the gas-phase reaction AlMe2(nPr) → AlHMe2 + propene was studied in r2SCAN-D4//PBE0-D3(BJ) (remark: the same calculation in ωB97M-V missed its lab check; the saddle lies below the separated products), where its one-step activation enthalpy at 298 K equals 97.3 kJ/mol.
Within r2SCAN ΔSCF on r2SCAN+rVV10 geometries, an N atom (bonded to 3 Si; accepting an H bond from O) of intact adsorbed trisilylamine on amorphous InGaZnO<sub>4</sub> surface with OH at an areal density of 6.9 nm⁻² (coverage 0.86 per nm²) (remark: not checked against measurements; one small patch, and a learned potential made the glass; the surface is metastable, as it has a lower form; at best metastable, as a reacted form is lower) is found to have a XPS chemical shift of N 1s vs. N bonded to 3 Si in SiH<sub>3</sub>(NSi<sub>2</sub>H<sub>6</sub>)(g) of -1.67 eV, a ΔBE_initial(N 1s) vs. N bonded to 3 Si in SiH<sub>3</sub>(NSi<sub>2</sub>H<sub>6</sub>)(g) of -0.44 eV and a core-hole screening part of the N 1s CLS relative to N coordinated to 3 Si in an isolated SiH<sub>3</sub>(NSi<sub>2</sub>H<sub>6</sub>) molecule of -1.23 eV.
Within DLPNO-CCSD(T)/CBS//B3LYP-D4 plus ωB97M-V/SMD solvation with no outer waters, the reaction [Pb(H<sub>2</sub>O)<sub>6</sub>]²⁺ + C<sub>2</sub>H<sub>7</sub>NO ⇌ [Pb(C<sub>2</sub>H<sub>7</sub>NO)(H<sub>2</sub>O)<sub>4</sub>]²⁺ + 2 H<sub>2</sub>O in aqueous solution (ligand, in any protonation state: ethanolamine) (remark: the same calculation in ωB97M-V/SMD missed its lab check; the method's mean absolute error on like measurements is 9.5 log units) is found to have a base-10 logarithm of the binding constant K at 25 °C of 6.3.
A C-for-Al substitution in alpha-aluminium oxide (#167) was studied in r2SCAN, where its number of singly occupied orbitals in the -5 charge state equals 0.0.
An In atom (bonded to 5 O; 2.87 Å from the defect) at interstitial H (charge +1; as a hydroxyl; nearest metals Ga at 2.4 Å, In at 2.6 Å, In at 2.9 Å, In at 2.9 Å and In at 3.1 Å) in amorphous In-Ga-Zn oxide (In:Ga:Zn = 3:2:1) was studied in r2SCAN (remark: not checked against measurements; a learned potential made the glass; includes a lasting rearrangement of the glass; without the cell's charged background, about 0.2 eV higher per unit of positive charge; with the core hole its sign may differ), where its initial-state In 1s core-level shift (CLS) from the mean In binding energy in the defect-free film equals 0.24 eV and its initial-state In 1s core-level shift (CLS) from the same atom's binding energy in the pristine structure equals 0.13 eV.
the aqueous Ge–Te oxidation reaction between Br<sub>2</sub> and the GeH<sub>2</sub>(OH)–TeGeH<sub>3</sub> molecular cluster model of GeTe (3 further explicit waters, etchant at 1 mol/L, multistep oxidation) was studied in LC-ωPBE-D3(BJ)/SMD//B3LYP-D4 (remark: this method missed its lab check), where its ΔG of the reactant complex vs. separated reactants (25 °C) equals 43.8 kJ/mol, its Gibbs energy change on forming the intermediate (bond not yet broken) from the isolated reactants at 25 °C equals -55.6 kJ/mol and its relative free energy of the product complex (PC) at 25 °C, with the sum of the isolated reactants set to zero equals -142.9 kJ/mol.
Within r2SCAN+rVV10, a bilayer of α-In2Se3-type Ga2S3 (fourfold side down) on α-In2Se3-type Ga2S3 (fourfold side up) in AcBbA AbBcA stacking (sites lettered from the bottom, anions in capitals) (remark: not checked against measurements) is found to have a stacking energy relative to AcBbA BcCaB of 67.90 meV per unit cell and an interlayer spacing d (between the facing atomic planes) of 3.845 Å.
Within rev-vdW-DF2, WOI<sub>2</sub> adsorbed on Si-terminated t-WSi<sub>2</sub>(112) (remark: this method missed its lab check; the surface itself rearranges; some starts fell apart, so it may be short-lived) is found to have an adsorption energy (negative values indicate binding) of -4.73 eV and an energy of formation from W(s), HI(g), H<sub>2</sub>O(g) and H<sub>2</sub>(g) of -3.22 eV.
the second transition state of Si-O bond breaking during aqueous etching of SiO<sub>2</sub> with HF (modeled by the Si(OSiH<sub>3</sub>)(OH)<sub>2</sub>-OSiH<sub>3</sub> cluster) (2 further explicit waters, etchant at 1 mol/L, associative path; at this point: H transfer) was studied in B3LYP-D4/C-PCM, where its Si-O bond distance (bond to the leaving group) equals 1.817 Å and its imaginary frequency magnitude equals 378 cm^-1.
A substrate-free layer, 0.69 nm thick, parallel to the (111) plane of cubic aluminium (#225) (3 atomic layers, with 7.3 N atoms/nm² adsorbed in an ordered layer on the top face) was studied in r2SCAN, where its vertical distance of nitrogen above the slab's uppermost atom equals 0.28 Å and its shortest N–Al adsorbate–substrate distance equals 1.77 Å.
The reaction Si-Si + HF → Si-F + H-Si of one molecule with one Si-Si bond in amorphous SiO_x (x = 1.75) in a supercell of composition Si<sub>40</sub>O<sub>70</sub> (mean over 3 typical bonds) was studied in r2SCAN+rVV10 (remark: this method missed its lab check on reaction energies; the glass is a bond-switching model; many such bonds gave no path), where its reaction energy relative to the gas-phase molecule and the pristine glass (negative = exothermic) equals -0.95 eV.
A surface W atom (bonded to H and 10 W, and to Si of the adsorbate; level with the adsorbate-free surface's top heavy atom) beside reacted SiHCl3 (split into Cl2HSi (on W) and Cl (on W)) on adsorbate-free W (110) facet (coverage 0.88 per nm²) was studied in r2SCAN on r2SCAN+rVV10 geometries (remark: other products may be lower), where its Bader effective charge of tungsten in the ground state equals 0.11 e and its Bader atomic charge q(W) in the core-hole final state, hole charge counted equals -0.54 e.
Hf-doped wurtzite AlN with Hf on 6.25% of cation sites and charge-compensating vacancies on 2.08% of cation sites ((0001) film at +2% biaxial strain, one quasi-random Al44Hf3N48 cell) was studied in PBEsol (remark: not checked against measurements), where its stiffened longitudinal acoustic velocity along c equals 8.81 km/s.
the elementary step CH<sub>3</sub>CH<sub>2</sub>CH<sub>3</sub>* + * → CH<sub>3</sub>CH<sub>2</sub>CH<sub>2</sub>* + H* on Mo<sub>3</sub>Si(110) with Si termination was studied in optB88-vdW//rev-vdW-DF2 (remark: the same calculation in rev-vdW-DF2 missed its lab check; the barrier may be too low, as DFT didn't follow the whole path), where its E<sub>a</sub> from the adsorbed reactant equals 1.16 eV and its TS energy vs. gas-phase reactant equals 0.73 eV.
MeSH adsorbed on amorphous Si2N2O with 1.7 NH2, 3.4 OH and 3.4 NH per nm² (coverage 0.85 per nm², intact) was studied in r2SCAN+rVV10 (remark: one small patch, and a learned potential made the glass; the surface is metastable, as it has a lower form), where its adsorbate net charge from Bader analysis equals -0.01 e and its adsorption-induced vacuum level shift equals -0.02 eV.
D022 HfGa<sub>3</sub> ((101) top surface, current along [010], single crystal with fully diffuse surfaces) was studied in r2SCAN + a Boltzmann size-effect model (remark: not checked against measurements; its bulk resistivity comes from a calculation that missed its lab check), where its ρ<sub>film</sub> (5 nm, 295 K) equals 30.5 μΩ·cm, its ρ<sub>film</sub> (10 nm, 295 K) equals 21.1 μΩ·cm and its ρ<sub>film</sub> (20 nm, 295 K) equals 16.0 μΩ·cm.